First-principles data

formula, space group, system, method, dNN(Ir–Se) at q = +2 [Å], Ir dopant offset from the lattice site at q = +2 [Å], dNN(Ir–Se) at q = +1 [Å], Ir dopant offset from the lattice site at q = +1 [Å], dNN(Ir–Se) at q = 0 [Å], Ir dopant offset from the lattice site at q = 0 [Å]
MgZn₇Se₈, "F-43m, No. 216", "Ir_Mg center, an ordered alloy", DD-RSH-CAM, 2.36, 0.08, 2.39, 0.04, 2.49, 0.00